[vdW-DF-C09] orthorhombic SnSiO4 [Pmn21], -0.5% equibiaxial strain in (001): hole mass (harmonic mean over directions) = 1.758 m_e, energy relative to the unstrained cell = 0.587 meV/atom, mean in-plane stress, positive in tension = -1.870 GPa
[r²SCAN] tetragonal ZrHf3O8 [P-42m], -1.5% equibiaxial strain in (001): computed smallest direct gap = 5.190 eV
[GGA-PBEsol] rhombohedral FeTi2ScO6 [R3]: magnetic moment = 0.30 μB per atom
[PBE+rVV10L] Pb2TiCrO6 [P4/mmm] (remark: doubtful: it includes the strain energy of another functional's geometry): formation energy = -1.98 eV per atom